r2SCAN+rVV10 predicts that In5KSe8 [C2/m] has a bulk modulus K of 36 GPa. r2SCAN meta-GGA gives hexagonal manganese antimonide a bulk modulus K of 54 GPa. r2SCAN+rVV10 predicts that Au4Rh [I4/m] has a bulk modulus K of 185 GPa. r2SCAN meta-GGA predicts that PbSb2O6-type strontium metaantimonate has a bulk modulus K of 102 GPa.